Q: What does scalar-relativistic LDA give for the Ti–Au pair (neutral atoms, isolated) (energies in the center-of-mass system, collision at zero impact parameter, lowest state found) (remark: not checked against measurements)?
A: The distance of closest approach at 1 eV is 1.766 Å, the distance of closest approach at 3 eV is 1.693 Å, the distance of closest approach at 10 eV is 1.539 Å, the distance of closest approach at 30 eV is 1.338 Å, the distance of closest approach at 100 eV is 1.088 Å and the distance of closest approach at 300 eV is 0.862 Å.

Task: estimate the RPBE//PBE0-D3(BJ) result for the gas-phase reaction AlHF2 → AlF2 + H (remark: not checked against measurements).
Answer: molar enthalpy of reaction at 298 K 327.5 kJ mol⁻¹

Task: estimate the HISS result for O interstitial in amorphous Ga-Zn-O (Ga:Zn = 5:1) (site optimized at q = 0 to a peroxide unit, with Ga neighbors 2.06 and 2.07 Å from one O and 1.93 and 2.06 Å from the other) (remark: a learned potential made the glass; not checked against measurements, and a related check on crystals missed; a single hole may be bound too weakly; one site in one model).
Answer: effective U of the defect -1.40 eV

Q: What does rev-vdW-DF2//r2SCAN+rVV10 give for the reaction Ge-H* + SiMe3(NMe2) → Ge-NMe2* + SiHMe3 (SiMe3(NMe2) = (dimethylamino)trimethylsilane) on 2×1-reconstructed Ge(100) with both atoms of each dimer terminated by one H apiece (1.28 nm² supercell) (remark: not checked against measurements)?
A: The reaction energy with the products still adsorbed, referenced to the separated reactants is 0.11 eV, the E(separated products) − E(separated reactants) is 0.31 eV and the energy cost of desorbing the volatile by-product is 0.20 eV.

Q: What does RPBE give for a single Cu adatom on Ru(0001) with Sb in a quarter of its top layer (remark: the same calculation in r2SCAN+rVV10 missed its lab check on metal adatoms; the added element's arrangement is assumed)?
A: The E<sub>ads</sub> (vs. isolated atom, negative = bound) is -2.439 eV.

Q: What does PBEsol on HSE06 geometries give for a carbon dopant on an oxygen site neighboring a hydrogen interstitial in ordered Hf<sub>0.5</sub>Zr<sub>0.5</sub>O<sub>2</sub> [Pc, No. 7] (polar orthorhombic phase, Hf and Zr in alternate (001) planes, charge 0, spin 1/2, on the O site with 2 Hf and 1 Zr at a mean 2.11 Å, about C1 symmetry, nucleus: O with 2 Zr at 2.03 to 2.14 Å and 1 Hf at 2.18 Å, 2.76 Å from the atom with the most spin) (remark: this charge is never the stable one)?
A: The Fermi contact hyperfine coupling a<sub>iso</sub> of ¹⁷O is -9.98 MHz, the ¹⁷O axial hyperfine parameter b with A∥ = a + 2b is -7.70 MHz, the e²qQ/h for ¹⁷O is 1.12 MHz and the atomic spin population (Voronoi partitioning) is 0.053 electrons.

Q: What does ωB97X-D3(BJ) give for gaseous ReO2 (name: rhenium dioxide)?
A: The central atom–ligand distance d(Re–O) is 1.701 Å and the O-Re-O bond angle is 132 °.

Q: What does r2SCAN on r2SCAN+rVV10 geometries give for a free film of θ (C2/m) Al2O3 (with water at a chemical potential of -1.5 eV from a free molecule's energy at 0 K, from bulk and surface energies alone) (remark: the same calculation in r2SCAN+rVV10 missed its lab check)?
A: The thickness below which it is more stable than the α (corundum, R-3c) phase (at that phase's density) is 4.3 nm.

Q: What does rev-vdW-DF2//r2SCAN+rVV10 give for the reaction SiH3CH3(g) → SiH2CH3* + H* (dissociative adsorption) at the two atoms of one dimer (bare Si and bare Si) on bare Si(001)(2×1) in a four-dimer periodic model (1.18 nm² surface cell) (remark: not checked against measurements)?
A: The reactant adsorption energy (negative if bound) is -0.55 eV and the E<sub>rxn</sub> (product vs. separated reactants) is -2.13 eV.

Q: What does DFT (r2SCAN) give for an O atom (bonded to 1 In and 3 Zn at 1.94 to 2.20 Å) in amorphous InGaZnO4 (defect-free, quenched sample 5) (remark: such values missed their lab check; a learned potential made the glass)?
A: The ¹⁷O quadrupole coupling C_Q (eQV_zz/h) is 3.47 MHz and the η (EFG) is 0.80.

Task: estimate the scalar-relativistic r2SCAN result for a free pair of neutral barium atoms (screened-to-unscreened ratio of the internuclear potential, for the lowest state found) (remark: not checked against measurements).
Answer: screening function at an interatomic distance of 1.4 Å 0.00288, screening function at an interatomic distance of 1.5 Å 0.00223, screening function at an interatomic distance of 1.6 Å 0.00171, screening function at an interatomic distance of 1.8 Å 0.000991, screening function at an interatomic distance of 2 Å 0.000559 and screening function at an interatomic distance of 2.2 Å 0.000296

Q: What does ωB97X-D3(BJ) give for the gas-phase oxidative addition Ir(MeCp) + NH3 → IrH(MeCp)(NH2)?
A: The N···H distance for the cleaved bond in the product is 2.34 Å, the N-H Mayer BO (cleaved bond, product) is 0.00, the d(Ir–N) of the new bond in the product is 1.90 Å, the Ir-N Mayer BO (bond formed, product) is 1.21, the d(Ir–H) of the new bond in the product is 1.60 Å and the Ir-H Mayer BO (bond formed, product) is 0.94.